First-principles data

We ran LC-ωPBE-D3(BJ)/SMD//B3LYP-D4 with no outer waters on the reaction [NbOF2(OH)(H2O)2] (distorted octahedral, S = 0) → [NbOF2(OH)(H2O)] (trigonal bipyramidal, S = 0) in water (balanced with H2O(l)) (remark: not checked against measurements) and found that its standard Gibbs energy change (ΔG°, 25 °C) is 12.4 kJ/mol.
We ran PBE0-D3(BJ)/SMD//B3LYP-D4 with no outer waters on the aqueous conversion of [Sr(C2H3O2)(H2O)8]⁺ (capped square antiprismatic, singlet, ligand bound by 1 carboxyl O) to [Sr(C2H3O2)(H2O)6]⁺ (dodecahedral, singlet, ligand bound by 2 carboxyl O) (balanced by liquid water; ligand, in any protonation state: acetate) (remark: not checked against measurements) and found that its standard Gibbs energy change (ΔG°, 25 °C) is -11.2 kJ/mol.
We ran PBE0-D3(BJ)/SMD//B3LYP-D4 with no outer waters on the aqueous conversion of [In(C2HO4)(H2O)6]²⁺ (pentagonal bipyramidal, singlet, ligand bound by 1 carboxyl O, protonated at carboxyl O) to [In(C2HO4)(H2O)4]²⁺ (octahedral, singlet, ligand bound by 2 carboxyl O, protonated at carboxyl O) (balanced by liquid water; ligand, in any protonation state: oxalate) (remark: not checked against measurements) and found that its standard Gibbs energy change (ΔG°, 25 °C) is -22.0 kJ/mol.
When the aqueous conversion of [Co(NO2)(H2O)4]⁺ (distorted octahedral, quartet, ligand bound by 2 O) to [Co(NO2)(H2O)5]⁺ (octahedral, quartet, ligand bound by 1 N) (balanced by liquid water; ligand, in any protonation state: nitrite) is calculated with LC-ωPBE-D3(BJ)/SMD//B3LYP-D4 with no outer waters (remark: not checked against measurements), the standard Gibbs energy change (ΔG°, 25 °C) is 8.2 kJ/mol.
When the aqueous conversion of [Fe(C2H6O7P2)(H2O)4] (octahedral, quintet, ligand bound by 2 phosphoryl O, protonated at alcohol O and phosphoryl O ×2) to [Fe(C2H6O7P2)(H2O)3] (octahedral, quintet, ligand bound by 1 alcohol OH and 2 phosphoryl O, protonated at coordinated alcohol O and phosphoryl O ×2) (balanced by liquid water; ligand, in any protonation state: 1-hydroxyethane-1,1-diphosphonate) is calculated with ωB97M-V/SMD//B3LYP-D4 with no outer waters (remark: not checked against measurements), the standard Gibbs energy change (ΔG°, 25 °C) is 4.9 kJ/mol.
We ran ωB97M-V/SMD//B3LYP-D4 with no outer waters on the aqueous conversion of [Mg(C3H2O4)(H2O)4] (octahedral, singlet, ligand bound by 2 carboxyl O) to [Mg(C3H2O4)(H2O)3] (trigonal bipyramidal, singlet, ligand bound by 2 carboxyl O) (balanced by liquid water; ligand, in any protonation state: malonate) (remark: not checked against measurements) and found that its standard Gibbs energy change (ΔG°, 25 °C) is 9.8 kJ/mol.
When the aqueous conversion of [TiOCl3(H2O)2]⁻ (distorted octahedral, singlet) to [TiOCl3]⁻ (tetrahedral, singlet) (balanced with H2O(l)) is calculated with LC-ωPBE-D3(BJ)/SMD//B3LYP-D4 with no outer waters (remark: not checked against measurements), the standard Gibbs energy change (ΔG°, 25 °C) is 0.0 kJ/mol.
When the aqueous conversion of [Y(C2O4)(H2O)7]⁺ (tricapped trigonal prismatic, singlet, ligand bound by 2 carboxyl O) to [Y(C2O4)(H2O)6]⁺ (square antiprismatic, singlet, ligand bound by 2 carboxyl O) (balanced by liquid water; ligand, in any protonation state: oxalate) is calculated with r2SCAN-D4/SMD//B3LYP-D4 with no outer waters (remark: not checked against measurements), the standard Gibbs energy change (ΔG°, 25 °C) is -15.2 kJ/mol.
We ran r2SCAN-D4/SMD//B3LYP-D4 with no outer waters on the aqueous conversion of [Ta(O2)2(OH)3]²⁻ (distorted pentagonal bipyramidal, singlet, ligand bound by 4 O) to [TaO(O2)2(OH)]²⁻ (pentagonal pyramidal, singlet, ligand bound by 4 O) (balanced by liquid water; ligand, in any protonation state: peroxide) (remark: not checked against measurements) and found that its standard Gibbs energy change (ΔG°, 25 °C) is 10.0 kJ/mol.
When the aqueous conversion of [MoCl(OH)3(H2O)2] (distorted octahedral, triplet) to [MoCl(OH)3(H2O)] (trigonal bipyramidal, triplet) (balanced with H2O(l)) is calculated with LC-ωPBE-D3(BJ)/SMD//B3LYP-D4 with no outer waters (remark: not checked against measurements), the standard Gibbs energy change (ΔG°, 25 °C) is -2.6 kJ/mol.
When the aqueous conversion of [WO3(H3SiO4)]⁻ (tetrahedral, singlet, ligand bound by 1 O, protonated at O ×3) to [WO2(H3SiO4)(OH)2]⁻ (square pyramidal, singlet, ligand bound by 1 O, protonated at O ×3) (balanced by liquid water; ligand, in any protonation state: silicate) is calculated with LC-ωPBE-D3(BJ)/SMD//B3LYP-D4 with no outer waters (remark: not checked against measurements), the standard Gibbs energy change (ΔG°, 25 °C) is 11.1 kJ/mol.
We ran r2SCAN-D4/SMD//B3LYP-D4 with no outer waters on the aqueous conversion of [Cu(H2NSO3)(H2O)3] (roughly tetrahedral, singlet, ligand bound by 1 amide N) to [Cu(H2NSO3)(H2O)] (linear, singlet, ligand bound by 1 amide N) (balanced by liquid water; ligand, in any protonation state: sulfamate) (remark: not checked against measurements) and found that its standard Gibbs energy change (ΔG°, 25 °C) is -0.5 kJ/mol.
When the aqueous conversion of [Fe(C5HF6O2)(H2O)4]²⁺ (octahedral, sextet, ligand bound by 2 carbonyl O) to [Fe(C5HF6O2)(H2O)5]²⁺ (octahedral, sextet, ligand bound by 1 carbonyl O) (balanced by liquid water; ligand, in any protonation state: hexafluoroacetylacetonate) is calculated with LC-ωPBE-D3(BJ)/SMD//B3LYP-D4 with no outer waters (remark: not checked against measurements), the standard Gibbs energy change (ΔG°, 25 °C) is 28.9 kJ/mol.
When the aqueous conversion of [Ga(C6H5O7)(OH)(H2O)2]⁻ (octahedral, singlet, ligand bound by 1 alcohol O and 2 carboxyl O, protonated at carboxyl O) to [Ga(C6H6O7)(OH)2]⁻ (tetrahedral, singlet, ligand bound by 1 alcohol O and 1 carboxyl O, protonated at carboxyl O ×2) (balanced by liquid water; ligand, in any protonation state: citrate) is calculated with ωB97M-V/SMD//B3LYP-D4 with no outer waters (remark: not checked against measurements), the standard Gibbs energy change (ΔG°, 25 °C) is 9.6 kJ/mol.
We ran ωB97M-V/SMD//B3LYP-D4 with no outer waters on the aqueous conversion of [WOCl(OH)2(H2O)2] (distorted octahedral, doublet) to [WOCl(OH)2(H2O)] (square pyramidal, doublet) (balanced with H2O(l)) (remark: not checked against measurements) and found that its standard Gibbs energy change (ΔG°, 25 °C) is 8.3 kJ/mol.
We ran r2SCAN-D4/SMD//B3LYP-D4 with no outer waters on the aqueous conversion of [La(SO4)(H2O)7]⁺ (capped square antiprismatic, singlet, ligand bound by 2 sulfuryl O) to [La(SO4)(H2O)8]⁺ (capped square antiprismatic, singlet, ligand bound by 1 sulfuryl O) (balanced by liquid water; ligand, in any protonation state: sulfate) (remark: not checked against measurements) and found that its standard Gibbs energy change (ΔG°, 25 °C) is 13.0 kJ/mol.
We ran PBE0-D3(BJ)/SMD//B3LYP-D4 with no outer waters on the aqueous conversion of [InCl(H2O)5]²⁺ (octahedral, singlet) to [InCl(H2O)6]²⁺ (pentagonal bipyramidal, singlet) (balanced with H2O(l)) (remark: not checked against measurements) and found that its standard Gibbs energy change (ΔG°, 25 °C) is 22.6 kJ/mol.
When the aqueous conversion of [Ta(C2H4O2)(OH)3(H2O)] (distorted octahedral, singlet, ligand bound by 2 alcohol O) to [Ta(C2H5O2)(OH)4(H2O)] (octahedral, singlet, ligand bound by 1 alcohol O, protonated at alcohol O) (balanced by liquid water; ligand, in any protonation state: ethylene glycol) is calculated with LC-ωPBE-D3(BJ)/SMD//B3LYP-D4 with no outer waters (remark: not checked against measurements), the standard Gibbs energy change (ΔG°, 25 °C) is 17.4 kJ/mol.
We ran r2SCAN-D4/SMD//B3LYP-D4 with no outer waters on the aqueous conversion of [CrF(H2O)5]⁺ (octahedral, quintet) to [CrF(H2O)4]⁺ (square pyramidal, quintet) (balanced with H2O(l)) (remark: not checked against measurements) and found that its standard Gibbs energy change (ΔG°, 25 °C) is -7.5 kJ/mol.
When the aqueous conversion of [RuO2F(OH)(H2O)] (trigonal bipyramidal, triplet) to [RuOF(OH)3(H2O)] (octahedral, singlet) (balanced with H2O(l)) is calculated with ωB97M-V/SMD//B3LYP-D4 with 12 explicit outer waters and a learned potential's vibrations (remark: not checked against measurements; unsure by about 10 kJ/mol), the standard Gibbs energy change (ΔG°, 25 °C) is 44.0 kJ/mol.
When the aqueous conversion of [Y(HPO4)(H2O)8]⁺ (capped square antiprismatic, singlet, ligand bound by 1 phosphoryl O, protonated at phosphoryl O) to [Y(HPO4)(H2O)7]⁺ (square antiprismatic, singlet, ligand bound by 1 phosphoryl O, protonated at phosphoryl O) (balanced by liquid water; ligand, in any protonation state: phosphate) is calculated with PBE0-D3(BJ)/SMD//B3LYP-D4 with no outer waters (remark: not checked against measurements), the standard Gibbs energy change (ΔG°, 25 °C) is -13.4 kJ/mol.
When the aqueous conversion of [Ge(C3H2O4)2(H2O)2] (octahedral, singlet, ligand bound by 4 carboxyl O) to [Ge(C3H2O4)(C3H3O4)(OH)(H2O)2] (octahedral, singlet, ligand bound by 3 carboxyl O, protonated at carboxyl O) (balanced by liquid water; ligand, in any protonation state: malonate) is calculated with ωB97M-V/SMD//B3LYP-D4 with 12 explicit outer waters and a learned potential's vibrations (remark: not checked against measurements; unsure by about 10 kJ/mol), the standard Gibbs energy change (ΔG°, 25 °C) is 25.0 kJ/mol.
When the aqueous conversion of [Cu(C3H4N2)(H2O)2]⁺ (T-shaped, singlet, ligand bound by 1 ring N, protonated at ring N) to [Cu(C3H4N2)(H2O)3]⁺ (seesaw, singlet, ligand bound by 1 ring N, protonated at ring N) (balanced by liquid water; ligand, in any protonation state: imidazole) is calculated with ωB97M-V/SMD//B3LYP-D4 with 12 explicit outer waters and a learned potential's vibrations (remark: not checked against measurements; unsure by about 10 kJ/mol; a structure keeps a stray imaginary mode), the standard Gibbs energy change (ΔG°, 25 °C) is 15.0 kJ/mol.
When the aqueous conversion of [Ga(C2H7NO)(H2O)4]³⁺ (octahedral, singlet, ligand bound by 1 alcohol OH and 1 amine N, protonated at coordinated alcohol O) to [Ga(C2H8NO)(OH)(H2O)4]³⁺ (octahedral, singlet, ligand bound by 1 alcohol OH, protonated at amine N and coordinated alcohol O) (balanced by liquid water; ligand, in any protonation state: ethanolamine) is calculated with LC-ωPBE-D3(BJ)/SMD//B3LYP-D4 with no outer waters (remark: not checked against measurements), the standard Gibbs energy change (ΔG°, 25 °C) is 9.8 kJ/mol.